{"formula": "Hf6RuRh5", "sg": "Cmmm", "xc": "r2SCAN meta-GGA", "formation energy [eV/atom]": -0.87}